Task: estimate the r²SCAN+rVV10 result for a single Co adatom on Cu(111) with In in a quarter of its top layer (remark: the added element's arrangement is assumed).
Answer: d_min(adatom–Cu) at the lowest-energy adsorption site 2.39 Å, vertical distance above the outermost atom of the clean surface, at the minimum-energy site 1.04 Å, Bader charge q in the most favorable site 0.14 e and Hirshfeld spin moment (absolute value) of the adsorbed atom at its global-minimum adsorption site 2.04 μ_B